DFT results

| crystal | case | functional | remark | result |
|---|---|---|---|---|
| bare TiN (100) substrate | N atom (in C2H6N; bonded to 2 C, and to Ti of the surface) of the adsorbed product of the step Zr(NMe2)4 → Zr(NMe2)3* + NMe2*, coverage 0.86 per nm² | r²SCAN ΔSCF on r²SCAN+rVV10 geometries | its lab check passed, but had no case like this; the program warned about the relaxation's electronic state; the product may have lower forms; the hole is probably overscreened in this small cell | N 1s BE (vs. E_F, one-point calibration to experiment) 398.00 eV; N 1s binding energy shift relative to the substrate peak 0.78 eV; final-state (screening) contribution to the N 1s binding energy shift from the substrate line 1.05 eV |
| bare β-Si3N4(0001) | surface N atom (bonded to 3 Si; 0.4 Å below the adsorbate-free surface's top heavy atom; N-Si 1.72 to 1.90 Å; one of 2 alike) beside reacted SF6 (split into F2S (on N) and 4 × F (on Si)), coverage 0.67 per nm² | r²SCAN ΔSCF on r²SCAN+rVV10 geometries | its lab check passed, but had no case like this; the surface is metastable, as it has a lower form; other products may be lower | N 1s core-level binding energy (CLBE, from the surface's pre-adsorption vacuum level, aligned to one measured peak) 402.40 eV; N 1s binding energy shift relative to the substrate peak -0.24 eV; initial-state contribution to the N 1s core-level shift relative to the substrate peak -0.14 eV; final-state (screening) contribution to the N 1s binding energy shift from the substrate line -0.10 eV |
| α-cristobalite SiO2 (101) with silanol number α_OH = 4.9 nm⁻² (single silanols) | N atom (in C9H24N3O3Zr; bonded to 2 C and Zr; one of 3 alike) of the adsorbed product of the step O-Zr(NEtMe)3* + O3 → O-Zr(NEtMe)2(NMeCHMe-OOOH)* (earlier: Zr(NEtMe)4 binds at O-H and loses NEtMe as HNEtMe), coverage 0.61 per nm² | r²SCAN ΔSCF on r²SCAN+rVV10 geometries | its lab check passed, but had no case like this; the product may have lower forms | N 1s core-level binding energy (CLBE, from the surface's pre-adsorption vacuum level, aligned to one measured peak) 402.81 eV |
| clean (010) face of orthorhombic NiSi (Pnma, shortest axis b) | N atom (in C8H24N4Ta; bonded to 2 C and Ta, and to Ni of the surface) of reacted Ta(NMe2)5 (split into C8H24N4Ta (on Ni and Si) and C2H6N (on Ni and Si)), coverage 0.44 per nm² | r²SCAN ΔSCF on r²SCAN+rVV10 geometries | its lab check passed, but had no case like this; the thin slab distorts; the surface is metastable, as it has a lower form; other products may be lower | N 1s BE (vs. E_F, one-point calibration to experiment) 399.26 eV |
| hydroxylated monoclinic HfO2(001) surface (7.6 bridging OH/nm²) | N atom (in C4H12HfN2; bonded to 2 C and Hf) of the adsorbed product of the step O-H* + O-Hf(NMe2)3* → (O)2Hf(NMe2)2* + HNMe2 (earlier: Hf(NMe2)4 binds at O-H and loses NMe2 as HNMe2), coverage 0.95 per nm² | r²SCAN ΔSCF on r²SCAN+rVV10 geometries | its lab check passed, but had no case like this; the product may have lower forms | N 1s core-level binding energy (CLBE, from the surface's pre-adsorption vacuum level, aligned to one measured peak) 402.91 eV |
| pristine CoSi2(111) terminated by a complete Si–Co–Si triple layer | N atom (bonded to 2 C and Al, and to Si of the surface; one of 2 alike) of intact adsorbed Al(NMe2)3, coverage 0.91 per nm² | r²SCAN ΔSCF on r²SCAN+rVV10 geometries | its lab check passed, but had no case like this | N 1s BE (vs. E_F, one-point calibration to experiment) 398.97 eV |
| amorphous Si2N2O terminated with 1.7 NH2, 3.4 OH and 3.4 NH per nm² | surface N atom (bonded to 2 Si, and to O of the adsorbate; 3.4 Å below the adsorbate-free surface's top heavy atom) beside reacted O2 (split into O (on N) and O (on Si)), coverage 0.85 per nm² | PBEsol ΔSCF on r²SCAN+rVV10 geometries | its lab check passed, but had no case like this; one small patch, and a learned potential made the glass; the surface is metastable, as it has a lower form; other products may be lower; less sure, as electrons probably drifted into a level that the hole pulls down | N 1s core-level binding energy (CLBE, from the surface's pre-adsorption vacuum level, aligned to one measured peak) 404.32 eV; N 1s binding energy shift relative to the substrate peak 2.03 eV |
| (001)-oriented anatase TiO2 after surface hydroxylation (4.7 × 10¹⁴ terminal OH groups/cm²) | N atom (in H3N2; bonded to 2 H and N, and to Ti of the surface; accepting an H bond from O) of the adsorbed product of the step OH* + N2H4 → NHNH2* + H2O, coverage 0.78 per nm² | r²SCAN ΔSCF on r²SCAN+rVV10 geometries | the real surface's full reconstruction is left out; the product may have lower forms | N 1s core-level binding energy (CLBE, from the surface's pre-adsorption vacuum level, aligned to one measured peak) 406.29 eV |
| bare Ir(111) | N atom (in C2H6N; bonded to 2 C, and to 2 Ir of the surface) of the adsorbed product of the step Ti(NMe2)3* → Ti(NMe2)2* + NMe2* (earlier: Ti(NMe2)4 dissociates at its bond to NMe2), coverage 0.98 per nm² | RPBE ΔSCF on r²SCAN+rVV10 geometries | its lab check passed, but had no case like this; the product may have lower forms | N 1s BE (vs. E_F, one-point calibration to experiment) 398.76 eV |
| OH-terminated amorphous Ta2O5 (4.7 OH nm⁻²) | N atom (in C4H13N2OTi; bonded to 2 C and Ti) of the adsorbed product of the step O-Ti(NMe2)3* + H2O → O-Ti(NMe2)2(OH)* + HNMe2 (earlier: Ti(NMe2)4 binds at O-H and loses NMe2 as HNMe2), coverage 0.79 per nm² | r²SCAN ΔSCF on r²SCAN+rVV10 geometries | its lab check passed, but had no case like this; one small patch, and a learned potential made the glass; the surface is metastable, as it has a lower form; the product may have lower forms | N 1s core-level binding energy (CLBE, from the surface's pre-adsorption vacuum level, aligned to one measured peak) 402.87 eV |
| a-SiO2 between two TiN(001) contacts (1.7 extra O/nm²) | N atom (bonded to 6 Ti at 2.06 to 2.19 Å; 2.0 Å from the defect's centre; 4.2 Å into the electrode from the electrode's other outer plane) at interstitial H (3.2 Å into the electrode from the electrode's outer plane) in a stack | PBEsol ΔSCF on r²SCAN geometries | atoms' shifts narrowly missed their lab check; one small model of the interface | Fermi-level-referenced N 1s binding energy (calibrated with one measured line) 397.28 eV; E_B(N 1s) − mean E_B(N 1s, defect-free electrode interior) -0.15 eV; initial-state term of the N 1s XPS chemical shift, measured from the mean peak position within the electrode of the model without the defect -0.05 eV; final-state contribution to the N 1s core-level shift relative to the mean line inside the electrode without the defect -0.10 eV |
| OH-terminated amorphous Al2O3 (7.2 OH nm⁻²) | N atom (in C16H41N4Ta; bonded to H, 2 C and Ta; donating an H bond to O) of reacted Ta(NtBu)(NEt2)3 (turned into C16H41N4Ta (with H2 from the slab, on O)), coverage 0.45 per nm² | PBEsol ΔSCF on r²SCAN+rVV10 geometries | its lab check passed, but had no case like this; one small patch, and a learned potential made the glass; the surface is metastable, as it has a lower form; other products may be lower | N 1s core-level binding energy (CLBE, from the surface's pre-adsorption vacuum level, aligned to one measured peak) 404.28 eV |
| Si0.5Ge0.5(100), with OH on each dimer's Si and H on its Ge, on alternate sides of the row | N atom (in C6H18N3Ti; bonded to 2 C and Ti; one of 3 alike) of the adsorbed product of the step O-H* + Ti(NMe2)4 → O-Ti(NMe2)3* + HNMe2, coverage 0.82 per nm² | PBEsol ΔSCF on r²SCAN+rVV10 geometries | its lab check passed, but had no case like this; one random arrangement of the alloy; the product may have lower forms | N 1s core-level binding energy (CLBE, from the surface's pre-adsorption vacuum level, aligned to one measured peak) 402.50 eV |
| Si(100)-(2×1), with one NH2 and one H on each dimer, and every NH2 on the same side of the row | surface N atom (bonded to H and Si, and to In of the adsorbate; level with the adsorbate-free surface's top heavy atom) beside the adsorbed product of the step N-H* + InMe3 → N-InMe2* + CH4, coverage 0.85 per nm² | HSE06 ΔSCF on r²SCAN+rVV10 geometries | its lab check passed, but had no case like this; the product may have lower forms | N 1s core-level binding energy (CLBE, from the surface's pre-adsorption vacuum level, aligned to one measured peak) 400.76 eV |
| bare AlN (10-10) substrate | N atom (in C9H24HfN3; bonded to 2 C and Hf) of reacted Hf(NEtMe)4 (split into C9H24HfN3 (on Al and N) and C3H8N (on Al)), coverage 0.59 per nm² | r²SCAN ΔSCF on r²SCAN+rVV10 geometries | its lab check passed, but had no case like this; other products may be lower | N 1s core-level binding energy (CLBE, from the surface's pre-adsorption vacuum level, aligned to one measured peak) 402.89 eV; N 1s binding energy shift relative to the substrate peak 1.78 eV; initial-state contribution to the N 1s core-level shift relative to the substrate peak 1.41 eV; final-state (screening) contribution to the N 1s binding energy shift from the substrate line 0.37 eV |
| Ru(0001) fully covered with fcc-site H | N atom (in a molecule with no bond to the surface; bonded to 2 C and Si) of intact adsorbed trimethyl(pyrrolidino)silane, coverage 0.99 per nm² | PBEsol ΔSCF on r²SCAN+rVV10 geometries | its lab check passed, but had no case like this; the hole is probably overscreened in this small cell | N 1s BE (vs. E_F, one-point calibration to experiment) 397.69 eV |
| bilayer of a-HfO2 on top of a-InGa3Zn2O8 | added N atom (bonded to 1 Ga at 1.87 Å and 2 Hf at 1.98 to 2.06 Å; 0.8 Å into the amorphous HfO2 from the interface) at an O vacancy with 2 N in place of 2 O beside it (charge 0; 0.2 Å into the amorphous InGa3Zn2O8 from the interface) in a stack | PBEsol ΔSCF on HSE06 geometries | atoms' shifts narrowly missed their lab check; one small model of the interface; includes a wider rearrangement of the stack; atoms move off their sites | core-level N 1s binding energy (on a scale that puts the mean O 1s line of the amorphous HfO2 at 531 eV, calibrated to one measured line of each element) 396.63 eV |
| bare Rh(111) surface | N atom (bonded to 3 C and Al) of intact adsorbed AlH3(NMe3), coverage 1.01 per nm² | RPBE ΔSCF on r²SCAN+rVV10 geometries | its lab check passed, but had no case like this; partly dissociated, with a bond stretched by over 18%; the hole is probably overscreened in this small cell | N 1s BE (vs. E_F, one-point calibration to experiment) 402.21 eV |
| bare W(110) surface | N atom (bonded to 2 C and Zr, and to W of the surface; one of 3 alike) of intact adsorbed Zr(NMe2)4, coverage 0.88 per nm² | r²SCAN ΔSCF on r²SCAN+rVV10 geometries | its lab check passed, but had no case like this; at best metastable, as a reacted form is lower | N 1s BE (vs. E_F, one-point calibration to experiment) 398.64 eV |
| bare wurtzite ZnO(10-10) surface | N atom (in H3N2; bonded to H and N, and to Zn of the surface) of the adsorbed product of the step N2H4 → NHNH2* + H* (N2H4 dissociates at a bond to H), coverage 0.75 per nm² | r²SCAN ΔSCF on r²SCAN+rVV10 geometries | the product may have lower forms | N 1s core-level binding energy (CLBE, from the surface's pre-adsorption vacuum level, aligned to one measured peak) 403.38 eV |
| bare Cu(111) surface | N atom (bonded to 2 C and Ti; N-C 1.45 Å, N-Ti 1.94 Å) of intact adsorbed Ti(NMe2)4, coverage 0.67 per nm² | PBEsol ΔSCF on r²SCAN+rVV10 geometries | its lab check passed, but had no case like this; the hole is probably overscreened in this small cell; a charge-transfer final state, so the main line may lie higher | N 1s BE (vs. E_F, one-point calibration to experiment) 398.28 eV |
| hexagonal La2O3(0001) hydroxylated to 10.0 OH groups/nm² | N atom (in C12H29N3Ta; bonded to C and Ta; accepting an H bond from O) of the adsorbed product of the step O-H* + Ta(NtBu)(NEt2)3 → O-Ta(NtBu)(NEt2)2* + HNEt2, coverage 0.83 per nm² | r²SCAN ΔSCF on r²SCAN+rVV10 geometries | its lab check passed, but had no case like this; one of several forms of this termination; the surface is metastable, as it has a lower form; the product may have lower forms; a little less sure, as it converged slowly | N 1s core-level binding energy (CLBE, from the surface's pre-adsorption vacuum level, aligned to one measured peak) 399.69 eV |
| bare Mo(110) | N atom (bonded to C and Mo, and to Mo of the surface; one of 2 alike) of intact adsorbed Mo(NtBu)2(NMe2)2, coverage 0.65 per nm² | PBEsol ΔSCF on r²SCAN+rVV10 geometries | its lab check passed, but had no case like this; at best metastable, as a reacted form is lower | N 1s BE (vs. E_F, one-point calibration to experiment) 397.05 eV |
| bare GaN (10-10) substrate | surface N atom (bonded to 3 Ga, and to Si of the adsorbate; level with the adsorbate-free surface's top heavy atom) beside reacted SiH4 (split into SiH3 (on N) and H (on Ga)), coverage 1.01 per nm² | HSE06 ΔSCF on r²SCAN+rVV10 geometries | its lab check passed, but had no case like this; other products may be lower | N 1s core-level binding energy (CLBE, from the surface's pre-adsorption vacuum level, aligned to one measured peak) 402.42 eV; N 1s binding energy shift relative to the substrate peak 0.63 eV |